Zr$_{2}$GaN [P6$_{3}$/mmc, hexagonal] | HSE06 hybrid DFT | ρ$_{calc}$ 6.91 g/cm^3 | signed distance to the hull of all other phases (positive above) 40 meV/atom
β-GeSe$_{2}$ | r2SCAN+rVV10 | ρ$_{calc}$ 4.34 g/cm^3 | signed distance to the hull of all other phases (positive above) 9 meV/atom | cohesive energy per atom 3.45 eV per atom; vs measured: density 4.39 g/cm³ (layered, α-GeS2 type); GeSe2 (phase not stated): cohesive energy 3.14 eV per atom (heats of formation)
La$_{9}$Co$_{2}$Sn$_{3}$ [P-3m1, trigonal] | r2SCAN meta-GGA | ρ$_{calc}$ 6.70 g/cm^3 | signed distance to the hull of all other phases (positive above) 28 meV/atom | cohesive energy per atom 4.39 eV per atom | electronic DOS g(E$_{F}$) 0.74 per eV per atom
Al$_{2}$GeSe [I-42d, tetragonal] | r2SCAN meta-GGA | ρ$_{calc}$ 3.61 g/cm^3 | signed distance to the hull of all other phases (positive above) 13 meV/atom | cohesive energy per atom 3.84 eV per atom
LaPd$_{3}$O$_{4}$ [Pm-3n, cubic] | r2SCAN meta-GGA | ρ$_{calc}$ 8.38 g/cm^3 | signed distance to the hull of all other phases (positive above) 31 meV/atom | cohesive energy per atom 4.98 eV per atom | electronic DOS g(E$_{F}$) 0.39 per eV per atom
InGaS$_{3}$ [Cmc2$_{1}$, orthorhombic] | optB86b-vdW | ρ$_{calc}$ 4.14 g/cm^3 | signed distance to the hull of all other phases (positive above) -8 meV/atom
Cd$_{28}$Zn$_{7}$O$_{32}$(CO$_{3}$) [R3, rhombohedral], no spin | r2SCAN meta-GGA | ρ$_{calc}$ 6.33 g/cm^3 | cohesive energy per atom 3.24 eV per atom | electronic DOS g(E$_{F}$) 0.064 per eV per atom
Ag$_{8}$Nb(BC$_{4}$N$_{4}$)$_{7}$(CN)$_{4}$ [R3, rhombohedral] | r2SCAN meta-GGA | ρ$_{calc}$ 2.04 g/cm^3 | signed distance to the hull of all other phases (positive above) 617 meV/atom | cohesive energy per atom 5.54 eV per atom